Simulation summary

silicon, substitutional gadolinium (GdSi), defect charge +1, Gd relaxes away from the ideal site by HSE06 (remark: from a small supercell, whose images affect the defect strongly) → distance r(Gd–Si) to the 2 nearest Si atoms adjacent to Gd or to its site before relaxation 2.68 angstrom, Gd–Si bond-stretching force constant k (2 closest Si among the neighbours of Gd and of its original site) 6.6 eV/Å², d(Gd–Si) for the 3rd–4th closest Si atoms among the neighbours of Gd and of its original site 2.87 angstrom, Gd–Si stretching force constant for the 3rd to 4th nearest Si among the neighbors of Gd and of its initial site 4.8 eV/Å²